First-principles data

Compound & Functional & W_sep [J m⁻²] & Shortest interatomic distance across the interface [Å] & Contact potential difference [eV] \\
\hline
film of P2_1/c MoO2(10-1) on P4/mmm TiAl(101) & r2SCAN+rVV10 & 3.58 & 1.90 & 0.389 \\